Task: estimate the PBE+D3(BJ) result for monoclinic GaIn2Se3 (C2/m, monoclinic) ((001) biaxial strain, ε = -4.5%).
Answer: maximum first-shell bond length around indium 2.722 Å and out-of-plane strain normal to (001) 11.96 %

Q: What does DFT (LDA) give for orthorhombic GaInAg2Te4 (Fmm2, orthorhombic)?
A: The maximum first-shell bond length around indium is 2.809 Å.